Calculated properties

Calculations on an extra H atom at the dangling bond of a C atom bound to three Si atoms near the interface in model 3 of SiO$_2$ on the (0001) and (000-1) faces of 4H-SiC (in the 4H-SiC, 0.9 Å away from interface 2 with SiO$_2$, C face (000$\bar{1}$)) with r2SCAN (remark: one site in one model; a lower structure may be missing; the same calculation in HSE06 missed its lab check) yield an energy gain on capture of a free H atom (positive if bound) without change of the charge state 0 of 4.32 eV, a BE vs. free H atom (E$_F$ at 4H-SiC VB edge, positive = bound) of 4.32 eV, a H binding energy relative to the gas-phase atom (positive when bound, E$_F$ midway between the VBM and CBM of 4H-SiC) of 4.32 eV and a BE w.r.t. free H atom (positive = bound, E$_F$ at 4H-SiC CB edge) of 3.29 eV.
With ωB97M-V//ωB97X-D3(BJ), we obtain for the gas-phase dissociative electron attachment e⁻ + ZrCl3(OPh) → ZrCl2(OPh) + Cl⁻ (remark: not checked against measurements) a thermochemical threshold E$_{th}$(0 K) of 1.37 eV.
Calculations on the reaction C4H12NOSi* + H* → C4H13NOSi at a full inhibitor layer of bis(dimethylamino)dimethylsilane (bound by SiMe2(NMe2)2 + H* → SiC4H12N* + C2H7N; 2.0 per nm²) on amorphous TiO$_2$ with 4.1 OH/nm² (supercell area of 1.46 nm²) with transition-state theory on r2SCAN+rVV10 (remark: this method missed its lab check on layers' densities and losses; a higher saddle may lie on the way; one patch of a glass that a learned potential made) yield an Arrhenius activation energy E$_a$,f of the forward step, T = 250 °C of 0.77 eV, a log10(A/s⁻¹) for the forward reaction at 250 °C of 12.0, a log10[k₊ (s⁻¹)] for the forward reaction at 250 °C of 4.5 and a log10(k$_{rev}$/s⁻¹) at 250 °C of 6.0.
Calculations on the reaction [CH3][N]1[SiH]2[N]([CH3])[C]12[CH3]* → cyclo[C(CH3)N(CH3)SiHN(CH3)]* on Ir(111) with harmonic transition-state theory on optB88-vdW//rev-vdW-DF2 (remark: the same calculation in rev-vdW-DF2 missed its lab check on barriers; a pose with a barely broken bond is lower; it probably has a faster way to split; further bonds break past the saddle) yield a lg(k$_{fwd}$/s⁻¹) at 200 °C of 8.5, a lg(k$_{fwd}$/s⁻¹) at 300 °C of 9.3 and a lg(k$_{fwd}$/s⁻¹) at 400 °C of 9.8.
With RPBE//r2SCAN+rVV10, we obtain for the reaction AsH3(g) → AsH2* + H* (dissociative adsorption) at the two atoms of one dimer (bare Ge and bare Ge) on clean Si$_{0.5}$Ge$_{0.5}$(001)-(2×1) at the in-plane lattice constant of Si (−2.0% strain) (surface supercell of 2.36 nm²) (remark: not checked against measurements; one random arrangement of the alloy) an E$_{ads}$ before reaction (negative = bound) of -0.22 eV and a reaction energy relative to the separated reactants of -0.97 eV.
Calculations on the reaction Ru(EtCp)2 → Ru(EtCp)* + EtCp* (Ru(EtCp)2 = bis(ethylcyclopentadienyl)ruthenium) at a full inhibitor layer of methanesulfonic acid (bound by MeSO3H → CH3SO3* + ½ H2; 5.4 per nm²), less one molecule per cell, on clean (111) facet of Cu (in-plane cell area 1.48 nm², pressure of the gas 10 Pa) with transition-state theory on rev-vdW-DF2//r2SCAN+rVV10 (remark: not checked against measurements; a surface atom is drawn up, over an unknown barrier; from a constrained structure, not a true saddle; the final products' energy is unknown; the inhibitors move aside, over an unknown barrier; the reference layer relaxed to a lower form; with estimated vibrations) yield a log10(r$_{net}$ / s⁻¹) per site at 150 °C, competing reactions neglected of -24.7, a log10(r$_{net}$ / s⁻¹) per site at 250 °C, competing reactions neglected of -20.1 and a log10(r$_{net}$ / s⁻¹) per site at 350 °C, competing reactions neglected of -17.0.
Calculations on Ta$_{\mathrm{Ga}}$ in wurtzite gallium nitride (net charge +2 per defect, number density 1 x 10^20/cm^3, scattering by free charge carriers excluded) with PBEsol (partly with r2SCAN force constants) + T-matrix and Boltzmann transport (remark: the same calculation in r2SCAN missed its lab check on dopants that give free carriers; from a small supercell, whose images affect the defect strongly) yield a ⟨τ$_{ph}$-def⁻¹⟩ at 1 THz (mass difference only) of 0.14 ns⁻¹, a ⟨τ$_{ph}$-def⁻¹⟩ at 1.5 THz (mass difference only) of 0.90 ns⁻¹, a ⟨τ$_{ph}$-def⁻¹⟩ at 2 THz (mass difference only) of 4.1 ns⁻¹, a ⟨τ$_{ph}$-def⁻¹⟩ at 3 THz (mass difference only) of 81 ns⁻¹, a ⟨τ$_{ph}$-def⁻¹⟩ at 4 THz (mass difference only) of 65 ns⁻¹ and a ⟨τ$_{ph}$-def⁻¹⟩ at 6 THz (mass difference only) of 30 ns⁻¹.
Calculations on the electron-induced breakup of a free RhI$_4$ molecule into structurally rearranged RhI$_3$⁺, a neutral iodine atom and 2 outgoing electrons with CCSD(T)//ωB97X-D3(BJ) (remark: not checked against measurements; a ground state's spin is unsure) yield a thermochemical threshold E$_{th}$(0 K) of 10.13 eV.
Calculations on the reaction RuCp2* → Ru(Cp)* + (Cp)* on Ru(0001) with RPBE//rev-vdW-DF2 (remark: the saddle is mainly another motion than the bond's breaking) yield an E$_{TS}$ − E(gas-phase reactant) of 1.76 eV.
With r2SCAN ΔSCF on HSE06+D3(BJ) geometries, we obtain for an O atom (bonded to 4 Al at 1.83 to 2.14 Å; 4.3 Å into the amorphous Al2O3 from the interface) in a stack of amorphous Al2O3 on monolayer MoS2 (remark: atoms' shifts narrowly missed their lab check; one small model of the interface) a core-level shift (CLS) of O 1s from its mean binding energy at interior sites of the amorphous Al$_2$O$_3$ of 0.06 eV.
With B3LYP-D4/C-PCM, we obtain for the reaction of H$_3$O⁺(aq) with the SiO$_2$ model cluster Si(OH)$_2$F-OSiH$_3$ that hydrolyzes the Si–O bond (with 4 extra explicit water molecules and 1 M etchant, via an associative route) (remark: this method missed its lab check; probably too high, as the hydronium must stay beside the bond) a Gibbs free energy increase at 25 °C between the two points that define the ωB97M-V barrier of 73.6 kJ mol⁻¹.
With CCSD(T)//ωB97X-D3(BJ), we obtain for the V(NH$_2$)$_3$⁺ + NH$_2$ + 2e⁻ channel in electron ionization of gas-phase V(NH$_2$)$_4$ (remark: not checked against measurements; some of this molecule's thresholds have a large triples correction) a thermochemical threshold E$_{th}$(0 K) of 10.24 eV.
With PBEsol, we obtain for orthorhombic MgOs$_3$B$_4$ (magnesium osmium boride) in Cmcm (DFT-r2SCAN optimised structure, a$_0$ < c$_0$ < b$_0$) a Sharvin conductance per unit area through the (111) plane of 0.459 ×10¹⁵ S/m².
Calculations on the reaction Ru(tmm)(CO)3 → Ru(tmm)(CO)2* + CO (Ru(tmm)(CO)3 = tricarbonyl(trimethylenemethane)ruthenium) at a full inhibitor layer of acetic acid (bound by AcOH + OH* → C2H3O2* + H2O; 3.4 per nm²), less one molecule per cell, on amorphous WO$_3$, OH coverage 4.1 nm⁻² (native WOx model) (in-plane cell area 1.46 nm², pressure of the gas 10 Pa) with transition-state theory on rev-vdW-DF2//r2SCAN+rVV10 (remark: not checked against measurements; from a constrained structure, not a true saddle; one patch of a glass that a learned potential made; the separated products may be too high; with estimated vibrations) yield a log10(r$_{net}$ / s⁻¹) per site at 150 °C, competing reactions neglected of -15.0, a log10(r$_{net}$ / s⁻¹) per site at 250 °C, competing reactions neglected of -12.2 and a log10(r$_{net}$ / s⁻¹) per site at 350 °C, competing reactions neglected of -10.4.
Calculations on a free-standing 1.21 nm thick (100) film of Co in Fm-3m (7 atomic layers, 300 K, current along [011]) with RPBE on rescaled PBEsol geometries (remark: not checked against measurements) yield a ballistic conductance per unit width for a Fermi level shift of -0.2 eV of 22.2 G₀/nm, a ballistic conductance per unit width for a Fermi level shift of -0.1 eV of 22.0 G₀/nm, a ballistic conductance per unit width for a Fermi level shift of +0.1 eV of 21.7 G₀/nm and a ballistic conductance per unit width for a Fermi level shift of +0.2 eV of 22.6 G₀/nm.
Calculations on a pair of neutral Ti and Re atoms in vacuum (vs. E$_{cm}$, classical scattering on the repulsive part of V(r), lowest state found) with scalar-relativistic ωB97M-V (remark: not checked against measurements) yield a σ$_m$ at 100 eV of 3.89 Å², a σ$_m$ at 300 eV of 2.58 Å², a σ$_m$ at 1000 eV of 1.50 Å² and a σ$_m$ at 3000 eV of 0.805 Å².
With ωB97M-V//r2SCAN+rVV10, we obtain for Cl$_2$ over fluorinated m-HfO$_2$(001) (7.6 F_br per nm²) (molecular adsorption, coverage 0.95 nm⁻²) (remark: not checked against measurements; one of several forms of this termination; the surface is metastable, as it has a lower form) an E$_{ads}$ (negative for stable adsorption) of -0.51 eV.
With B2GP-PLYP-D3(BJ)//ωB97X-D3(BJ), we obtain for the ionizing collision of an electron with a free WOI molecule producing WI + O⁺ + 2e (remark: not checked against measurements) a thermochemical threshold E$_{th}$(0 K) of 21.35 eV.
With rev-vdW-DF2//r2SCAN+rVV10, we obtain for the reaction La(CO)* + 3 F* → La vacancy + LaF3(CO)(g) at a top La atom (originally bonded to 9 F) on LaF$_3$(0001) (cell area 1.33 nm²) (remark: not checked against measurements) a desorption energy (E$_{des}$) of the etch product of 5.32 eV.
With HSE06 on r2SCAN geometries, we obtain for an O atom (bonded to 1 Ga and 2 Zn; 1.52 Å from the defect) at interstitial H (charge +1; as a hydroxyl; nearest metals Ga at 2.4 Å, Ga at 2.5 Å, Ga at 2.5 Å, Zn at 2.6 Å and Zn at 2.7 Å) in a-GaZnO (Ga:Zn = 1:1) (remark: such values missed their lab check; a learned potential made the glass) a C_Q (e²qQ/h) of ¹⁷O of 3.69 MHz.
With r2SCAN, we obtain for substitutional N at the O site in a-InGaZnO with In:Ga:Zn = 2:1:2 (fourfold-coordinated O site, originally 1.88 Å from Zn, 2.07 Å from Ga, 2.16 and 2.34 Å from two In, Fermi level at the bottom of the conduction band, ½N$_2$ and ½O$_2$ as references) (remark: a learned potential made the glass; not checked against measurements, and a related check on crystals missed; a single hole may be bound too weakly; one site in one model) an E^f (q = 0) of 4.72 eV.
Calculations on a 3-atom Pd cluster on hydroxylated α-Al2O3(0001), with 15.3 bridging OH per nm² (lowest form found, unreacted with the surface) with r2SCAN+rVV10 (remark: this method missed its lab check) yield an energy per atom to break the cluster up completely into isolated adatoms on the surface of 0.66 eV, a binding energy of one atom to the rest of the adsorbed cluster, relative to an isolated adatom (positive if bound) of 1.66 eV and a binding energy per atom relative to free atoms (positive = bound) of 2.04 eV.
With PBEsol, we obtain for P21/c Hf$_{0.75}$Zr$_{0.25}$O$_2$ (zero external stress, random alloy modelled by one Hf$_{24}$Zr$_8$O$_{64}$ SQS) a calculated energy gap of 3.81 eV.
Calculations on the reaction Mo(C6H6)2* + O* → Mo(C6H6)* + cyclo[CH(O)CHCHCHCHCH]* on Mo(321) with harmonic transition-state theory on optB88-vdW//rev-vdW-DF2 (remark: the same calculation in rev-vdW-DF2 missed its lab check on barriers; a much lower path may exist; only an estimate, as no saddle converged) yield a log10 of the forward rate constant in s⁻¹ at 200 °C, per site at unit coverages of -7.5, a log10 of the forward rate constant in s⁻¹ at 300 °C, per site at unit coverages of -3.9, a log10 of the forward rate constant in s⁻¹ at 400 °C, per site at unit coverages of -1.3 and a common logarithm of the rate constant of the back reaction in s⁻¹ per site, at 300 °C and unit coverages of 0.8.
Calculations on a Zn atom (bonded to 4 O; 2.97 Å from the defect) at interstitial H (charge +1; as a hydroxyl; nearest metals Ga at 2.4 Å, In at 2.6 Å, Ga at 2.8 Å, Ga at 2.9 Å and Zn at 3.0 Å) in am-InGaZnO$_4$ with LAK on r2SCAN geometries (remark: such values missed their lab check; a learned potential made the glass; includes a lasting rearrangement of the glass) yield a ⁶⁷Zn NQCC (C_Q) of -26.5 MHz.
With RPBE//rev-vdW-DF2, we obtain for the reaction Zr(CH2)* → Zr* + CH2* on Si-terminated ZrSi2(021) (axes c < a < b) an activation energy from the adsorbed reactant of 0.73 eV.
Calculations on Rh$_{\mathrm{Zn}}$ in wurtzite zinc oxide in P6$_3$mc (N↑ − N↓ equivalent to 1 μB at q = +2 and 2 μB at q = +1) with HISS (remark: such values missed their lab check) yield an emission bandwidth at 0 K for electron capture by a center of charge +2 of 0.55 eV.
Calculations on W at the Σ5 (001) twist grain boundary in fcc Rh (one solute atom per 0.72 nm²) with r2SCAN (remark: only its sign was checked against measurements) yield a free-surface minus interface segregation energy per solute atom (Rice-Wang, negative = embrittling), with the most stable site on either fracture surface of -0.24 eV and a ΔW$_{sep}$ (solute at its lowest-energy fracture-surface site) of -0.05 J/m2.
Calculations on Sn at the coincidence interface of Rh(111) with Al-terminated α-Al2O3(0001) (substituting for Rh 3.2 Å from the interface plane, one solute atom per 0.75 nm², matched at 3:1 surface cells, rotated by 30°, Al2O3 strained by -2.2% and -2.2%) with r2SCAN (remark: not checked against measurements; an idealized interface, with no sites tried inside the Al2O3; the cell's two interfaces act on each other across the thin layer; a lower structure may exist; a lower, rearranged form isn't counted; the host has moments that may be an artifact) yield an impurity segregation energy with respect to the substitutional position in bulk Rh (negative = attractive) of -0.23 eV.
With DD-r2SCAN, we obtain for the H$_{\mathrm{i}}$–Ga$_{\mathrm{Si}}$ pair in low quartz (silica) (total magnetization (μB): 1 for q = -1, 0 for q = -2, metastable minimum for q = -1) (remark: one charge is never the lowest (negative U); the pair isn't bound at some charges; one vibration describes it poorly; the carrier moves to other atoms on the way, and a lower barrier may exist; such barriers missed their lab check, and real ones can be far lower) a non-radiative hole-capture barrier by Marcus theory, starting from charge state -2 of 2.30 eV.
Calculations on an unsupported 0.69-nm-thick nanosheet with (112) faces, made of tetragonal titanium trialuminide (Al$_3$Ti) in I4/mmm (D022 structure, 3 atomic layers) with r2SCAN (remark: not checked against measurements; magnetic here, unlike the bulk, perhaps spuriously) yield an excess energy with respect to bulk at 0 K of 0.464 eV atom⁻¹ and an excess energy per unit nominal surface area at 0 K of 1.63 J/m2.
With PBEsol on HSE06 geometries, we obtain for the F$_{\mathrm{i}}$–C$_{\mathrm{Si}}$ pair in diamond cubic silicon in Fd$\bar{3}$m (charge 0, spin 1/2, about Cs symmetry, nucleus: Si with 1 F at 1.83 Å, 1 C at 1.95 Å and 2 Si at 2.38 to 2.39 Å, with the most spin) (remark: this charge is never the stable one; probably depends on the cell's size) a net unpaired spin inside the atomic Voronoi polyhedron of 0.133 electrons.